r2SCAN+rVV10 predicts that CdSb₂S₄ in C2/m has a theoretical smallest direct gap of 1.69 eV and a bandgap calculated with spin–orbit coupling (SOC) of 1.39 eV.
HSE gives C10H6N2O6Re2 in P21/m a theoretical smallest direct gap of 2.84 eV, a bandgap calculated with spin–orbit coupling (SOC) of 2.76 eV and a theoretical lowest direct bandgap including spin-orbit interaction of 2.77 eV.
HSE predicts that Sr2ZrO4 in Pbam has a theoretical smallest direct gap of 5.11 eV and a bandgap calculated with spin–orbit coupling (SOC) of 5.11 eV.
HSE predicts that rubidium cadmium beryllium fluoride (RbCdBe₂F₈) in C2/m has a theoretical smallest direct gap of 2.85 eV.